First-principles data

a bilayer of α-In2Se3 (fourfold side down) sliding from AbBcA BcCaB to AbBcA CaAbC stacking, sites lettered from the bottom, anions in capitals
functional: rev-vdW-DF2
remark: not checked against measurements; rough, as the gap is nearly or fully closed; a layer's own planes slip at some shifts, so it may keep its form only by symmetry
change in the electrostatic potential rise from the vacuum below to the vacuum above: 17.9 mV
half the magnitude of the change in 2D out-of-plane polarization on switching: 0.079 pC/m